Within r²SCAN, the (10-11) surface of Pd3Te2 in R32 is found to have a specific surface energy of 0.55 J/m^2.

Within r²SCAN, the (0001) facet of Hf₃N₂Sb₂ in R3̄m is found to have a specific surface energy of 0.05 J/m^2.

The (311) facet of AgO₃Sb in F4̄3m was studied in r²SCAN (remark: may be polar), where its specific surface energy equals 1.32 J/m^2.

Within r²SCAN+rVV10, the (51̄4̄2) facet of Ba₃Pb₆Se₇Te₂ in P3̄1m is found to have a specific surface energy of 0.45 J/m^2.

The (100) facet of Li₂Mo₂O₇ in P1̄ was studied in r²SCAN+U+rVV10 (remark: perhaps lowered by a distortion), where its specific surface energy equals 0.53 J/m^2.

The (0001) surface of LiMgB3C3 in R-3c was studied in r²SCAN, where its specific surface energy equals 1.17 J/m^2.

Within r²SCAN, the (011) facet of O₄SiSr₂ in Pnma (remark: perhaps lowered by a distortion) is found to have a specific surface energy of 1.01 J/m^2.

Within r²SCAN+rVV10, the (031) facet of F₇In₂Tl in Imm2 is found to have a specific surface energy of 0.55 J/m^2.

The (101̄4) facet of C₄Ti₃W in R3̄m was studied in r²SCAN, where its specific surface energy equals 2.51 J/m^2.

The (100) surface of Ti3Ru6AlSi2 in Immm was studied in r²SCAN, where its specific surface energy equals 2.47 J/m^2.

The (0001) surface of CsPa3O8 in R-3m was studied in r²SCAN+rVV10, where its specific surface energy equals 0.59 J/m^2.

The (101̄2) facet of ArXe₃₅ in P6̄m2 was studied in r²SCAN+rVV10, where its specific surface energy equals 0.07 J/m^2.